CuAu-ordered InGaSb2; HSEsol; computed energy gap 0.4 eV [experiment: Ga0.5In0.5Sb (alloy, F-43m): band gap 0.43 eV]
AlGeTe3 (#162); r2SCAN+rVV10; computed energy gap 1.4 eV
Nd3AuO (Cmcm); HSE06 hybrid DFT (remark: 4f levels left out); computed energy gap 0.0 eV
Mg3Fe3(PO4)4 (P1); HSE06 hybrid DFT; computed energy gap 3.9 eV
Ag3AsS4 (Pmn21); TASK; computed energy gap 1.4 eV
chalcopyrite LiInTe2 (#122); DD-RSH-CAM with spin-orbit coupling; computed energy gap 2.4 eV [experiment: band gap 1.46 eV (chalcopyrite)]
Fe2Sc2S5 (#36); HSE06 hybrid DFT; computed energy gap 0.9 eV
Cd2ZnS3 (#44); r2SCAN+rVV10; computed energy gap 1.8 eV